Computed values

When LaAgSeSO₈ [P3m1, #156] is calculated with r²SCAN (remark: doubtful: the cell and its end members may not have kept one structure), the E_mix (ref. LaAgS₂O₈ and LaAgSe₂O₈, both P3̄m1) is 7.810 meV atom⁻¹.